DFT results

With rev-vdW-DF2, we obtain for CH3NH* dissociation into CH3* and NH* on the Al/Sc-terminated Al3Sc(111) surface (remark: this method missed its lab check) an activation barrier from the adsorbed reactant of 1.31 eV.